Computed values

According to optPBE-vdW, a neutral Zr monovacancy (next to 1 C and 2 O) in Zr4CO (Pnc2, No. 30) (24-atom supercell) has an electronic DOS in a window of about ±0.4 eV centered on the Fermi energy of 0.755 states/eV per atom.
At the r²SCAN+SOC level, W substituting for Hf in full-Heusler HfNi2Sn (Fm-3m) (1 in 8) shows an electronic DOS in a window of about ±0.4 eV centered on the Fermi energy of 0.449 states/eV per atom.
According to r2SCAN, Cd2Zn4Ba5 (Amm2, No. 38) has a theoretical density of 5.423 g/cm3, an average nearest-neighbor distance of 3.139 Å, an a-axis lattice constant of 11.33 Å, a b-axis length of 5.984 Å, a cell length c of 10.59 Å and an average distance between Zn and its 3 nearest neighbours of 2.662 Å.
According to HISS, substitutional Cl on the F site in RhFrF6 (R-3, No. 148) (substituted fraction x = 1/18) (remark: doubtful) has a computed width of the largest electronic gap close to E_F of 2.320 eV.
According to optB88-vdW, the (11-20) Nb2Ta2CN3 surface (P-3m1, No. 164) (t_film = 4.6 Å) (remark: doubtful: it includes the strain energy of another functional's geometry) has a surface energy of 2.82 J/m².
At the r²SCAN+rVV10 level, Te substituting for P in GaAlPAs (P3m1) (1 in 9) (remark: doubtful: it includes the strain energy of another functional's geometry) shows a substitutional energy of 1.53 eV.
At the GAM level, substitutional Nb on the vanadium site (next to 8 V) in RuV7 (Im-3m, No. 229) (substituted fraction x = 1/28) shows an electronic DOS in a window of about ±0.4 eV centered on the Fermi energy of 1.351 states/eV per atom.
According to r²SCAN+rVV10, substitutional Cu on the Co site (site 2 of 2) in Co4Fe3 (R-3m, No. 166) (substituted fraction x = 1/16) has an electronic DOS in a window of about ±0.4 eV centered on the Fermi energy of 0.464 states/eV per atom, a spin polarisation near the Fermi level of -47.69 %, a net spin magnetization integrated over the cell of 62.28 μ_B and a largest atomic spin magnetic moment of 3.055 μ_B.